Simulation summary

Q: What does HSE06 give for Ac2C2I (C2/c, #15)?
A: The theoretical energy gap is 0.00 eV.